First-principles data

## alpha-alumina (space group R-3c), oxygen divacancy, net charge 0 e
r²SCAN results
remark: the vacancy's electrons may be shared out unevenly
Al Bader charge (mean of 2 atoms, 1.3 Å from defect centre): 1.58 e
O Bader charge (mean of 2 atoms, 2.3 Å from defect centre): -1.71 e
O Bader charge (mean of 2 atoms, 2.5 Å from defect centre): -1.69 e
Al Bader charge (mean of 2 atoms, 2.8 Å from defect centre): 2.44 e
O Bader charge (mean of 2 atoms, 2.9 Å from defect centre): -1.70 e
Al Bader charge (mean of 2 atoms, 3.0 Å from defect centre): 1.99 e